DFT results

compound, space group, theory, remark, mixing energy relative to TaMnPt2 and TaVPt2 in the I4/mmm structure [meV/atom]
Ta2MnVPt4, Cmmm, PBEsol+SOC, doubtful: it includes the strain energy of another functional's geometry, 12.64